{"compound": "reaction NbH(Cp)* → Nb(Cp)* + H* on Si-terminated NbSi2(10-12)", "method": "RPBE//rev-vdW-DF2", "activation energy from the adsorbed reactant [eV]": 0.51}
{"compound": "P substituting for Ni at the Σ5 (210)[001] symmetric tilt grain boundary in fluorite NiSi2", "system": "substituted for Ni where the boundary is most open, one solute atom per 1.30 nm² of grain boundary", "method": "r²SCAN", "remark": "not checked against measurements; the solute has traded sites with a host atom; the solute relaxes over 1 Å off that site", "E_seg relative to a substitutional site in bulk NiSi2 (negative if bound) [eV]": -1.96}
{"compound": "an isolated pair of neutral P and Cr atoms", "system": "lowest electronic state found, relative to the separate atoms", "method": "scalar-relativistic Hartree-Fock", "remark": "not checked against measurements", "E_int at R = 1.1 Å [eV]": 44.72, "E_int at R = 1.2 Å [eV]": 29.93, "E_int at R = 1.3 Å [eV]": 20.56, "E_int at R = 1.4 Å [eV]": 14.39, "E_int at R = 1.5 Å [eV]": 10.08, "E_int at R = 1.6 Å [eV]": 6.735}
{"compound": "gas-phase reaction CoCl2(AsH3) → CoCl2 + AsH3", "method": "a collision-limit estimate on CCSD(T)//PBE0-D3(BJ)", "remark": "not checked against measurements", "log10 of the upper-bound first-order rate constant (s⁻¹) in the high-pressure limit at 200 °C": 10.6, "log10 of the upper-bound first-order rate constant (s⁻¹) in the high-pressure limit at 300 °C": 11.5, "log10 of the upper-bound first-order rate constant (s⁻¹) in the high-pressure limit at 400 °C": 12.1}
{"compound": "(Ca, Si)-codoped w-GaN with Ca on 8.33% and Si on 8.33% of cation sites", "system": "zero stress, one Ga40Ca4Si4N48 special quasirandom structure (SQS)", "method": "r²SCAN+rVV10", "remark": "not checked against measurements", "electromechanical coupling factor kt² [%]": 1.9}
{"compound": "two-atom system of uncharged Mn and W in free space", "system": "lowest electronic state found, interaction energy divided by the bare nuclear Coulomb repulsion", "method": "scalar-relativistic r²SCAN", "remark": "not checked against measurements", "φ(r = 0.7 Å)": 0.0177, "φ(r = 0.8 Å)": 0.0112, "φ(r = 0.9 Å)": 0.00714}
{"compound": "Si-substituted ZrO2 with the tetragonal P42/nmc structure and an Si cation fraction of 6.25%", "system": "coherent with the (111) plane of the polar phase at -2% biaxial strain, in its own most stable orientation, one SQS supercell (Zr30Si2O64)", "method": "HSE06 on r²SCAN+rVV10 geometries", "remark": "not checked against measurements; the polar phase is strongly distorted", "HOMO offset relative to the polar Pca2_1 film, with levels aligned at the anions [eV]": -0.14, "ΔE_C relative to the polar Pca21 film (aligned at the anions) [eV]": 0.06}
{"compound": "gaseous SiH3CH2SiH2Me", "system": "name: 1,3-disilabutane", "method": "ωB97X-D3(BJ)", "E_ZPE [eV]": 2.910}
{"compound": "methyl-terminated amorphous SiO2 with residual OH (2.8 Si-CH3 and 1.4 OH per nm²), a model of SiOCH", "system": "reaction O-H* + Ge2H6 → O-GeH3* + GeH4, 1.45 nm² periodic slab model", "method": "ωB97M-V//r²SCAN+rVV10 with a CCSD(T) cluster correction", "remark": "not checked against measurements; one patch of a glass that a learned potential made; the slab may have a lower form", "ΔE_r for forming the adsorbed products from the non-interacting reactants [eV]": -0.50, "ΔE_rxn (separated reactants → separated products) [eV]": -0.14, "by-product desorption energy [eV]": 0.37}
{"compound": "sphalerite-type cadmium telluride", "system": "Cd-site Zn (ZnCd), neutral defects at 1e20 cm⁻³", "method": "r²SCAN + T-matrix and Boltzmann transport", "remark": "this method missed its lab check; a lower structure may have been missed; this charge state may not be the stable one", "κ_L (300 K, defect mass perturbation only) [W/(m·K)]": 5.88, "κ_L (300 K, defect IFC perturbation only) [W/(m·K)]": 5.78}
{"compound": "CuAu-ordered Ga0.5Al0.5As", "system": "Bi substitutional on Al, ordered phase of the alloy", "method": "HSE06", "zero-phonon line for hole capture in charge state 0 [eV]": 0.98, "Franck-Condon shift d_FC for capture of a hole by a center of charge 0 [eV]": 0.13, "average phonon energy for hole capture in charge state 0 [meV]": 31, "lower bound on the Huang–Rhys factor S for hole capture in charge state 0": 4.1, "classical barrier ΔE_b for non-radiative hole capture in the 0 charge state [eV]": 1.43, "PL peak position for radiative hole capture by the 0 charge state [eV]": 0.85}
{"compound": "single Mg atom adsorbed on the bare (001) surface of W2N in the tetragonal β-Mo2N structure", "method": "transition-state theory on r²SCAN+rVV10 with rev-vdW-DF2's prefactor", "remark": "this method missed its lab check on barriers; the program warned about an electronic state; the slab's magnetism may be an artefact; the surface is metastable, as it has a lower form", "k_hop per path along the easiest direction (T = 25 °C) [s⁻¹]": 1400, "k_hop per path along the easiest direction (T = 100 °C) [s⁻¹]": 120000, "k_hop per path along the easiest direction (T = 250 °C) [s⁻¹]": 1.9e+07, "k_hop per path along the easiest direction (T = 400 °C) [s⁻¹]": 3.2e+08}
{"compound": "wurtzite gallium(III) nitride", "system": "diffusion of the F_N-V_N complex, path: the lowest for long-range travel within one plane, charge +3", "method": "r²SCAN", "remark": "the pair may not be bound; a rival form or path lies close; not checked against measurements", "lowest principal value of the elastic dipole difference, saddle point minus orientation-averaged ground state (positive = expansive) [eV]": 0.0, "middle principal value of the elastic dipole difference between the transition state and the orientational average of the ground state, positive for expansion [eV]": 4.7, "max. principal value of the migration dipole tensor, transition state minus orientational average of the ground state (> 0 for expansion) [eV]": 12.5}
{"compound": "indium zinc oxide (amorphous, 1 In per 1 Zn)", "system": "O atom (bonded to 2 In and 3 Zn; 3.04 Å from the defect) at an O vacancy holding two H (charge 0; as two H on metals; the missing O was bonded to 2 In and 1 Zn; nearest metals Zn at 1.9 Å, In at 2.0 Å, In at 2.1 Å, In at 3.1 Å and In at 3.4 Å)", "method": "HSE06 on r²SCAN geometries", "remark": "such values missed their lab check; a learned potential made the glass; includes a lasting rearrangement of the glass", "¹⁷O quadrupolar coupling constant C_Q [MHz]": 1.43}
{"compound": "cyclo[CH(CH2CH3)CH2CH2CH2CH2] adsorbed on Ni(111)", "method": "RPBE//rev-vdW-DF2", "remark": "the same calculation in rev-vdW-DF2 missed its lab check", "adsorption energy E_ads (negative = bound) [eV]": 0.43, "reaction energy of formation from gaseous CH4 and gaseous H2 [eV]": 6.10}
{"compound": "Pd(111)/wz-ZnO(0001)/Pd(111) heterostructure under short-circuit conditions", "system": "8 cation planes in the film, lattice mismatch taken up by straining the fcc palladium, sharp-interface monodomain model", "method": "r²SCAN+rVV10", "remark": "the same calculation in HSE06 missed its lab check; sensitive to spin; a band edge is near the Fermi level in r2SCAN+rVV10, so carriers may spill into the film", "n-type SBH (polarization away from the interface) [eV]": 0.15, "E_C − E_F at the interface that the polarisation points towards [eV]": 0.27, "p-type Schottky barrier with polarisation pointing away from the interface [eV]": 1.04, "hole barrier height for polarization directed toward the interface [eV]": 0.91}
{"compound": "*CH2CCHCCH → *CH2CCH + *CHC on the Al-terminated (100) facet of RuAl", "method": "rev-vdW-DF2", "remark": "this method missed its lab check", "activation energy from the adsorbed reactant [eV]": 1.33, "energy of the activated complex relative to the reactant in the gas phase [eV]": -1.74}
{"compound": "bare germanium (001) surface with a 2×1 reconstruction", "system": "band of the scissor of SiH2 bonded to Ge and Si (mixed with the antisymmetric deformation of SiH3 bonded to Si; one mode per cell) at the reacting site after the step Si2H6(g) → Si2H5* + H* (at neighbouring atoms of two dimers in one row (bare Ge and bare Ge)), slab model with a cell area of 2.6 nm²", "method": "GGA-PBEsol", "remark": "not checked against measurements; the product may have lower forms", "IR intensity per cell with the field normal to the surface [km/mol]": 1.0}
{"compound": "[MoO3(C9H6NO)(H2O)]⁻ dissolved in water", "system": "distorted octahedral, singlet, ligand bound by 1 phenolic O and 1 ring N; ligand, in any protonation state: 8-hydroxyquinolinate", "method": "B3LYP-D4/C-PCM with no outer waters", "harmonic frequency of the highest-energy normal mode [1/cm]": 3836}
{"compound": "amidinate-to-amidine conversion on Cu(111) (iPr-amd* + H2O2* → HiPr-amd* + OOH*)", "system": "HiPr-amd: N,N'-diisopropylacetamidine, iPr-amd: N,N'-diisopropylacetamidinate", "method": "RPBE//rev-vdW-DF2", "E_act vs. separately adsorbed reactants [eV]": 0.56}
{"compound": "Pca21-phase ZrO2 doped with 6.25% Al and 6.25% Gd (cation-site basis) and containing 3.12% compensating O vacancies (O-site basis)", "system": "zero external stress, single Zr28Al2Gd2O62 SQS cell, concerted ferroelectric switching via tetragonal geometry", "method": "r²SCAN+rVV10", "remark": "not checked against measurements; a more distorted form of the stress-free polar phase is lower; the tetragonal structure is distorted; the reversed state isn't stable", "energy barrier to the tetragonal phase [meV per formula unit]": 14.7}
{"compound": "atomic Si adsorbed on Si-terminated C49-TiSi2(021) (axes a < c < b)", "method": "optB88-vdW//rev-vdW-DF2", "remark": "the same calculation in rev-vdW-DF2 missed its lab check", "reaction energy of formation from gaseous SiH4 and gaseous H2 [eV]": -0.13}
{"compound": "the second transition state in the aqueous cleavage of the Si-Si bond of SiH(SiH3)2-SiH3 (a cluster model of silicon) by water (helped by F⁻)", "system": "3 further explicit waters, etchant at 1 mol/L, associative path; at this point: Si-Si breaks", "method": "B3LYP-D4/C-PCM", "Si-Si bond distance (bond to the leaving group) [Å]": 3.038, "magnitude of the imaginary frequency ν‡ [1/cm]": 75}
{"compound": "amorphous TiC", "system": "melt-quenched", "method": "GGA-PBEsol", "remark": "some light atoms bonded to each other; not fully relaxed; a learned potential made the glass", "density of states at the Fermi level [states/(eV atom)]": 0.44, "energy above the Fm-3m crystal [eV/atom]": 0.481}